We ran HSE06 on a Ca–Cl defect pair (Ca_{Ga}–Cl_{O}) in monoclinic gallium oxide (charge +1, spin 1/2, on the O site with 3 Ga at a mean 1.91 Å and the Ga site with 6 O at a mean 2.00 Å, about C1 symmetry, nucleus: Ga with 4 O at 1.83 to 1.87 Å, 4.32 Å from the atom with the most spin) (remark: the isotropic part lacks core polarization) and found that its ⁶⁹Ga isotropic hyperfine coupling is -5.40 MHz and its anisotropic part (A∥ − a_iso)/2 of the ⁶⁹Ga hyperfine interaction is 1.45 MHz.
We ran PBEsol on HSE06 geometries on interstitial Fe in zinc-blende GaAs (F-43m) (charge +1, spin 3/2, about C3v symmetry, nucleus: Ga with 4 As at 2.41 to 2.53 Å and 1 Fe at 2.56 Å, 2.56 Å from the atom with the most spin, mean of 3 alike) (remark: the isotropic part lacks core polarization) and found that its ⁶⁹Ga isotropic hyperfine coupling is -24.7 MHz and its anisotropic part (A∥ − a_iso)/2 of the ⁶⁹Ga hyperfine interaction is -1.58 MHz.
We ran DD-PBE0 on HSE06 geometries on a Fe–N defect pair (Fe_{Ga}–N_{i}) in wurtzite gallium nitride (P63mc) (charge +1, spin 5/2, about C1 symmetry, nucleus: Ga with 4 N at 1.89 to 1.91 Å, 3.63 Å from the atom with the most spin) (remark: a state with opposed spins is lower; not HSE06's ground state; the isotropic part lacks core polarization) and found that its ⁶⁹Ga isotropic hyperfine coupling is -9.44 MHz and its anisotropic part (A∥ − a_iso)/2 of the ⁶⁹Ga hyperfine interaction is -1.32 MHz.
When a Si–Te defect pair (Si_{Ga}–Te_{P}) in zincblende gallium phosphide (charge +1, spin 1/2, about C3v symmetry, nucleus: Ga with 4 P at 2.35 to 2.37 Å, 3.35 Å from the atom with the most spin, mean of 3 alike) is calculated with DD-PBE0 on HSE06 geometries (remark: this charge is never the stable one; the isotropic part lacks core polarization), the ⁶⁹Ga isotropic hyperfine coupling is 72.2 MHz and the anisotropic part (A∥ − a_iso)/2 of the ⁶⁹Ga hyperfine interaction is 0.90 MHz.